Within PBE+D3(BJ), CuAu-I ordered In₀.₅Ga₀.₅As [P4̄m2] is found to have a wavenumber of the lowest-lying optical phonon at the Brillouin zone centre (negative if imaginary) of 54.73 1/cm.

rhombohedral Ni₂Co₂RuSi₁₀ [R3̄m] was studied in SevenNet-0 (machine-learned potential), where its K0 equals 168 GPa.